Calculations on an In atom (neighbours O at 2.08, 2.13, 2.25 and 2.35 Å; nearest metal Zn at 3.19 Å; 2.1 Å from the defect) with the most spin in its sphere at an O vacancy (charge +1; the missing O was bonded to 3 In; nearest metals In at 2.1 Å, In at 2.2 Å, In at 2.6 Å, In at 3.3 Å and Zn at 3.5 Å) in amorphous oxide with a metal composition of In:Ga:Zn = 2:1:2 with r2SCAN (remark: not checked against measurements; a learned potential made the glass; this method's Ga and In couplings were 30 to 70% too small in two measured radicals; the isotropic part lacks core polarization; this form is never the stable one in HSE06) yield an isotropic part of the ¹¹⁵In hyperfine tensor of 3024 MHz, a ¹¹⁵In hyperfine coupling tensor principal component (smallest in magnitude) of 2940 MHz, a ¹¹⁵In hyperfine coupling tensor principal component (intermediate in magnitude) of 2943 MHz and a ¹¹⁵In hyperfine interaction along the principal axis of strongest coupling of 3188 MHz.

With LAK on r2SCAN geometries, we obtain for an In atom (neighbours O at 2.12, 2.28, 2.28, 2.33 and 2.42 Å; nearest metal Ga at 2.97 Å; 2.02 Å from the defect) with the most spin in its sphere at an O vacancy (charge +1; the missing O was bonded to 4 In; nearest metals In at 2.0 Å, In at 2.2 Å, In at 2.3 Å, In at 3.0 Å and Ga at 3.2 Å) in amorphous In-Ga mixed oxide with a molar In-to-Ga ratio of 3:1 (remark: not checked against measurements; a learned potential made the glass; it may ionize in a larger cell; the isotropic part lacks core polarization; this form is never the stable one in HSE06) an isotropic part of the ¹¹⁵In hyperfine tensor of 5667 MHz, a ¹¹⁵In hyperfine coupling tensor principal component (smallest in magnitude) of 5592 MHz, a ¹¹⁵In hyperfine coupling tensor principal component (intermediate in magnitude) of 5594 MHz and a ¹¹⁵In hyperfine interaction along the principal axis of strongest coupling of 5815 MHz.

Calculations on an In atom (neighbours O at 2.15, 2.19, 2.20, 2.21, 2.21 and 2.29 Å; nearest metal Zn at 2.98 Å; 5.6 Å from the defect) at an O vacancy (charge +1; the missing O was bonded to 2 In and 1 Zn; nearest metals In at 2.0 Å, Zn at 2.1 Å, In at 2.3 Å, In at 3.1 Å and Zn at 3.8 Å) in amorphous In-Zn mixed oxide with a molar In-to-Zn ratio of 1:1 with LAK on r2SCAN geometries (remark: not checked against measurements; a learned potential made the glass; it may ionize in a larger cell; the isotropic part lacks core polarization; this form is never the stable one in HSE06) yield an isotropic part of the ¹¹⁵In hyperfine tensor of 51.7 MHz, a ¹¹⁵In hyperfine coupling tensor principal component (smallest in magnitude) of 50.1 MHz, a ¹¹⁵In hyperfine coupling tensor principal component (intermediate in magnitude) of 50.3 MHz and a ¹¹⁵In hyperfine interaction along the principal axis of strongest coupling of 54.7 MHz.

Calculations on an In atom (neighbours O at 2.13, 2.18, 2.19, 2.21 and 2.22 Å; nearest metal Zn at 3.12 Å; 2.1 Å from the defect) at an O vacancy (charge +1; the missing O was bonded to 1 In, 1 Ga and 2 Zn; nearest metals Ga at 1.8 Å, In at 2.1 Å, Zn at 2.3 Å, Zn at 2.5 Å and In at 3.6 Å) in amorphous phase of InGaZnO4 (270 K/ps quench) with HSE06 on r2SCAN geometries (remark: not checked against measurements; a learned potential made the glass; this method's Ga and In couplings were 30 to 70% too small in two measured radicals; the isotropic part lacks core polarization; this form is never the stable one in HSE06) yield an isotropic part of the ¹¹⁵In hyperfine tensor of 728 MHz, a ¹¹⁵In hyperfine coupling tensor principal component (smallest in magnitude) of 690 MHz, a ¹¹⁵In hyperfine coupling tensor principal component (intermediate in magnitude) of 692 MHz and a ¹¹⁵In hyperfine interaction along the principal axis of strongest coupling of 801 MHz.